DFT results

BeZnGe2As4 [I-4, tetragonal], put: acceptor, on: cation, density: saturated, kelvin: 300, level: hse06-edges by py-sc-fermi, on r²SCAN's energies with HSE06's band edges (remark: or more) -> log10 of the dissolved acceptor concentration in cm⁻³ 20.8